compound & method & C-C distance in the transition state (breaking bond) [Å] & magnitude of the transition state's imaginary frequency (rigid slab) [cm-1] & net Bader charge on the adsorbate in the transition state [e] & zero-point correction to the forward barrier [eV] \\
\hline
CH2CHCH(a) → C2H2(a) + CH2(a) at the Al-terminated Ni2Al3(10-11) surface & rev-vdW-DF2 & 2.06 & 345 & -3.05 & -0.12 \\
reaction C2H2* → 2 CH* on Si/Ti-terminated C54-TiSi2(131) (axes a < b < c) & rev-vdW-DF2 & 2.20 & 310 & -2.70 & -0.12 \\
reaction CCC* → C2* + C* on Al/Cu-terminated η2-CuAl(001) (axes b < c < a) & rev-vdW-DF2 & 1.97 & 325 & -3.53 & -0.07 \\
CH2C(C)CH* → CH2CC* + CH* on Al/Ru-terminated RuAl(110) & rev-vdW-DF2 & 2.02 & 327 & -1.58 & -0.07 \\